glassy Sb₀.₃₆Te₀.₃₄Ge₀.₃ by r2SCAN+rVV10 (remark: a learned potential made the glass) -> density 5.74 g/cm³
amorphous Ta75Zn19Ti6 oxide by r2SCAN+rVV10 (remark: a learned potential made the glass) -> density 7.136 g/cm³, Young's modulus 97.509 GPa, mean coordination of the cations 5.516, mean bond length 1.973 Å, formation energy -2.868 eV/atom
melt-quenched amorphous W₀.₅₇Si₀.₃₁Nb₀.₁₂ by DFT-r2SCAN (remark: a learned potential made the glass) -> density 13.4 g/cm³
glassy silicon boron yttrium oxynitride (Si₀.₇₁B₀.₂₁Y₀.₀₈O₀.₅₀₆N₀.₈₉₉) by r2SCAN+rVV10 (remark: a learned potential made the glass) -> density 2.940 g/cm³, Young's modulus 159.396 GPa, mean coordination of the cations 3.933, mean bond length 1.747 Å, formation energy -1.700 eV/atom
glassy S₀.₅₉Te₀.₂₂Ge₀.₁₉ by r2SCAN+rVV10 (remark: a learned potential made the glass) -> density 3.432 g/cm³, Young's modulus 15.951 GPa, mean coordination 2.423, mean bond length 2.320 Å, formation energy -0.115 eV/atom
glassy Al₀.₃Si₀.₃Y₀.₂₆P₀.₁₄O₁.₇₉ by r2SCAN+rVV10 (remark: a learned potential made the glass) -> density 3.33 g/cm³
glassy Al₀.₅₉Y₀.₂₈Hf₀.₁₃O₁.₅₇ by r2SCAN+rVV10 (remark: a learned potential made the glass) -> density 4.775 g/cm³, Young's modulus 130.412 GPa, mean coordination of the cations 5.338, mean bond length 2.023 Å, formation energy -3.489 eV/atom
glassy Se₀.₅Ge₀.₃₄Te₀.₁₆ by r2SCAN+rVV10 (remark: a learned potential made the glass) -> density 4.55 g/cm³
amorphous Al54B25Si16Sr5 oxide by r2SCAN+rVV10 (remark: a learned potential made the glass) -> density 2.75 g/cm³
glassy Zr₀.₄₇Ti₀.₃₁Hf₀.₁₁Mg₀.₁₁O₁.₈₉ by r2SCAN+rVV10 (remark: a learned potential made the glass) -> density 5.35 g/cm³
glassy Se₀.₄₂Ge₀.₃Te₀.₂₈ by r2SCAN+rVV10 (remark: a learned potential made the glass) -> density 4.710 g/cm³, Young's modulus 17.511 GPa, mean coordination 2.610, mean bond length 2.492 Å, formation energy -0.092 eV/atom
glassy Si₀.₅₇Sr₀.₂₆Mg₀.₁₇O₁.₅₇ by a learned potential -> density 3.062 g/cm³, number density 69.653 atoms/nm³, mean coordination of the cations 4.873
glassy Nb₀.₅₁Bi₀.₄Hf₀.₀₉O₂.₀₆ by r2SCAN+rVV10 (remark: a learned potential made the glass) -> density 6.422 g/cm³, Young's modulus 61.349 GPa, mean coordination of the cations 5.677, mean bond length 2.117 Å, formation energy -2.452 eV/atom
amorphous Sb19Ge17Ga14S50 by a learned potential -> density 3.993 g/cm³, number density 39.243 atoms/nm³, mean coordination 2.963
glassy Si₀.₆₆Ti₀.₂₅Sr₀.₀₉O₁.₉₁ by r2SCAN+rVV10 (remark: a learned potential made the glass) -> density 2.77 g/cm³
glassy S₀.₆₇Ga₀.₁₄Te₀.₁Si₀.₀₉ by a learned potential -> density 2.773 g/cm³, number density 35.894 atoms/nm³, mean coordination 2.522